Calculated properties

Formula & Symmetry & System & Method & Remark & Result \\
\hline
H-terminated Si(111) (one H per surface Si atom) & - & reaction Si-H* + InMe3 → Si-InMe2* + CH4 (ligand exchange on a hydrogen-ended surface), computational cell spanning 1.15 nm^2 & transition-state theory on HSE06-D3(BJ)//r²SCAN+rVV10 with a CCSD(T) cluster correction & not checked against measurements & common logarithm of the reaction rate in s⁻¹ per open site under 1 Torr of reactant gas at 100 °C -11.8; common logarithm of the reaction rate in s⁻¹ per open site under 1 Torr of reactant gas at 200 °C -9.2; common logarithm of the reaction rate in s⁻¹ per open site under 1 Torr of reactant gas at 300 °C -7.5; common logarithm of the reaction rate in s⁻¹ per open site under 1 Torr of reactant gas at 400 °C -6.3; log10 surface reaction rate constant (s⁻¹, from the adsorbed state, 100 °C) -6.8; log10 surface reaction rate constant (s⁻¹, from the adsorbed state, 200 °C) -2.9 \\
fluorinated (001) surface of monoclinic ZrO$_{2}$, with 7.5 bridging F per nm², after adsorbing 3.7 HF per nm² & - & in-plane supercell area: 1.07 nm2 & r²SCAN+rVV10 & - & ⟨q$_{Bader}$⟩, added H, CN_O = 1 0.63 e; mean H-O bond length for added hydrogen bonded to 1 O 0.965 Å \\
wurtzite GaN & P63mc & interstitial Ti, net spin 1 μB at charge +3 and 2 μB at charge +2 & r2SCAN & such values missed their lab check & Franck–Condon relaxation energy in charge state +3 after a vertical transition from charge state +2 0.73 eV \\
amorphous InGaZnO$_{4}$ quenched at 3 K/ps & - & O atom (neighbours Ga at 1.83 Å (which has 5 O), Zn at 2.03 Å (4 O), In at 2.14 Å (6 O), In at 2.25 Å (5 O); 3.19 Å from the defect) at an O vacancy (charge 0; the missing O was bonded to 2 In and 1 Ga; nearest metals Ga at 1.6 Å, In at 1.8 Å, In at 2.4 Å, Ga at 3.3 Å and Zn at 3.4 Å) & r2SCAN & such values missed their lab check; a learned potential made the glass & ¹⁷O quadrupole coupling constant (C_Q) -2.58 MHz; quadrupolar asymmetry parameter η$_{Q}$ 0.61 \\
H-saturated Si$_{0.5}$Ge$_{0.5}$(100)-(2×1) with one H per dimerized surface atom & - & band of the symmetric Hf-N stretch of N bonded to two C and Hf (mixed with the rock of CH3 bonded to N; one mode per cell) at the reacting site after the step Si-H* + Hf(NMe2)4 → Si-Hf(NMe2)3* + HNMe2, slab model with a cell area of 1.2 nm² & r²SCAN+rVV10 & not checked against measurements; this method's intensities are noisy on Si and Ge, and weak ones by twofold or more; one random arrangement of the alloy; the product may have lower forms & infrared intensity per cell for polarization perpendicular to the surface 2.9 km/mol \\
rearranged form of amorphous SiO2 with OH, then modified (added HF: 0.7 per nm²) & - & recoil ejection of F from the surface, F recoil perpendicular to and away from the surface, site 1.47 Å below the outermost atom, 1 F–Si surface bond, cell area 1.45 nm², 0 K & r²SCAN molecular dynamics & not checked against measurements; a learned potential made the glass; from the kinematics of one elastic head-on hit from behind, so not a sputtering threshold & incident He ion energy E$_{i}$ at which T$_{max}$ reaches the recoil threshold 15.1 eV; incident Ne ion energy E$_{i}$ at which T$_{max}$ reaches the recoil threshold 8.72 eV; incident Ar ion energy E$_{i}$ at which T$_{max}$ reaches the recoil threshold 9.97 eV; incident Kr ion energy E$_{i}$ at which T$_{max}$ reaches the recoil threshold 14.5 eV; incident Xe ion energy E$_{i}$ at which T$_{max}$ reaches the recoil threshold 19.7 eV; electron beam energy at the knock-on threshold 70.5 keV \\
gaseous SH(NEtMe) & - & name: (ethylmethylamido)hydridosulfur & ωB97M-V without VV10//ωB97X-D3(BJ) & - & permanent dipole moment 1.69 D \\
a free-standing (101) film of 12 cation layers cut from polar orthorhombic (Pca21) HfO2 & - & polar axis c, with 3 H2O taken up on each face and 1 × (H⁺ taken off on the positive face and H⁺ added on the negative face) per 36 Å² cell & one-shot HSE06 on r²SCAN+rVV10 orbitals and geometries & not checked against measurements & specific surface energy (mean of both faces, relative to the crystal and free H2O at 0 K) -0.1 J/m^2; energy with respect to the bulk monoclinic (P21/c) phase and isolated H$_{2}$O at 0 K 60.0 meV per cation; energy of the uncleaved crystal above the bulk monoclinic phase (space group P21/c) 71.9 meV per cation; reaction energy per cell of the bare film taking up H$_{2}$O (negative when exothermic) -9.611 eV \\